Simulation summary

When the aqueous equilibrium [Co(H2O)6]²⁺ + H2P2O7²⁻ ⇌ [Co(H2P2O7)(H2O)4] + 2 H2O (ligand, in any protonation state: pyrophosphate) is calculated with LC-ωPBE-D3(BJ)/SMD//B3LYP-D4 with no outer waters (remark: the same calculation in ωB97M-V/SMD missed its lab check; the method's mean absolute error on like measurements is 8.8 log units), the log stability constant (log₁₀ K) at 25 °C is 13.3. We ran ωB97M-V/SMD//B3LYP-D4 with 12 explicit outer waters on the aqueous complexation reaction [Co(H₂O)₆]³⁺ + C₂H₂N₃⁻ = [Co(C₂H₃N₃)(OH)(H₂O)₄]²⁺ + H₂O (ligand, in any protonation state: 1,2,4-triazole) (remark: this method missed its lab check; the method's mean absolute error on like measurements is 1.8 log units) and found that its log stability constant (log₁₀ K) at 25 °C is 12.3 and its standard Gibbs free energy of reaction at 25 °C is -70.0 kJ/mol. When the conversion of aqueous [In(C₂H₃O₂)(H₂O)₅]²⁺ to [In(C₂H₃O₂)₂(H₂O)₄]⁺ by uptake of C₂H₃O₂⁻ and loss of H₂O (ligand, in any protonation state: acetate) is calculated with ωB97M-V/SMD//B3LYP-D4 with 12 explicit outer waters (remark: this method missed its lab check; the method's mean absolute error on like measurements is 1.8 log units), the log stability constant (log₁₀ K) at 25 °C is 3.0 and the standard Gibbs free energy of reaction at 25 °C is -17.0 kJ/mol. When the reaction [Cu(H₂O)₄]⁺ + C₅H₇O₂⁻ ⇌ [Cu(C₅H₇O₂)(H₂O)] + 3 H₂O in aqueous solution (ligand, in any protonation state: acetylacetonate) is calculated with LC-ωPBE-D3(BJ)/SMD//B3LYP-D4 with no outer waters (remark: the same calculation in ωB97M-V/SMD missed its lab check; the method's mean absolute error on like measurements is 8.8 log units), the log stability constant (log₁₀ K) at 25 °C is 12.6. When [Bi(H₂O)₈]³⁺(aq) + C₂H₄NO₂⁻(aq) ⇌ [Bi(C₂H₅NO₂)(OH)(H₂O)₃]²⁺(aq) + 4 H₂O (ligand, in any protonation state: glycinate) is calculated with r2SCAN-D4/SMD//B3LYP-D4 with no outer waters (remark: the same calculation in ωB97M-V/SMD missed its lab check; the method's mean absolute error on like measurements is 8.8 log units), the log stability constant (log₁₀ K) at 25 °C is 19.5. When the conversion of aqueous [Ga(C₂H₄NO₂)(H₂O)₄]²⁺ to [Ga(C₂H₄NO₂)₂(H₂O)₂]⁺ with uptake of one C₂H₄NO₂⁻ and loss of 2 H₂O (ligand, in any protonation state: glycinate) is calculated with ωB97M-V/SMD//B3LYP-D4 with 12 explicit outer waters plus a DLPNO-CCSD(T) correction found without them (remark: the same calculation in ωB97M-V/SMD missed its lab check; the method's mean absolute error on like measurements is 2.3 log units), the log stability constant (log₁₀ K) at 25 °C is 10.5. We ran PBE0-D3(BJ)/SMD//B3LYP-D4 with no outer waters on Cl⁻ binding to [Ce(H₂O)₈]³⁺ in water to give [CeCl(H₂O)₇]²⁺ and H₂O (remark: the same calculation in ωB97M-V/SMD missed its lab check; the method's mean absolute error on like measurements is 8.8 log units) and found that its log stability constant (log₁₀ K) at 25 °C is 6.2. We ran ωB97M-V/C-PCM//B3LYP-D4 with no outer waters on the aqueous equilibrium [Pd(H2O)4]²⁺ + C2H7NO ⇌ [Pd(C2H7NO)(H2O)2]²⁺ + 2 H2O (ligand, in any protonation state: ethanolamine) (remark: the same calculation in ωB97M-V/SMD missed its lab check) and found that its log stability constant (log₁₀ K) at 25 °C is 20.3.